crystal, case, theory, CBM depth below vacuum [eV]
CrSiTe3, "sheet, +3% biaxial strain in its plane", RPBE, 4.39